Computed values

Formula & Symmetry & System & Functional & Result \\
\hline
Hf2Zn3Ga & Pmm2 & neutral Hf vacancy defect (Vac_{Hf}) (next to 2 Ga, 2 Hf and 10 Zn), 36-atom cell & r²SCAN & density of states within about 0.4 eV of the Fermi level 0.421 states/eV per atom \\
MnRhCl6 & C2 & free-standing 2D crystal, 1 layer & MS-PBEl & largest spin moment on one atom 3.791 μB \\